Q: What does Stillinger-Weber (force field) give for CdZn2STe2 (space group I-4m2)?
A: The bulk modulus is 63 GPa.

Task: estimate the MACE-MPA-0 (machine-learned potential) result for ScY2P (space group R-3m).
Answer: bulk modulus 50 GPa